* Sc3As2S [P-3m1], +3.6% biaxial strain in the (0001) plane: hybrid DFT (HSE06) (remark: without LO-TO splitting) highest zone-center phonon 272 cm-1
* ScCo2Sn [Fm-3m], at 15 GPa: hybrid DFT (HSE06) (remark: doubtful; without LO-TO splitting) highest zone-center phonon 297 cm-1
* SiSH2 [Cm]: r²SCAN+rVV10 (remark: without LO-TO splitting) highest zone-center phonon 4372 cm-1
* TiTaZnC [R3m]: PET-MAD-S 1.6 (machine-learned potential) (remark: without LO-TO splitting) highest zone-center phonon 669 cm-1